Computed values

Within DFT-HSE06, KGaPo2 in I4/mcm is found to have a calculated minimum direct energy gap of 1.23 eV, a calculated fundamental gap including spin–orbit effects of 0.42 eV, a ρ_calc of 6.21 g/cm3 and a formation energy with respect to competing phases of -41 meV atom⁻¹.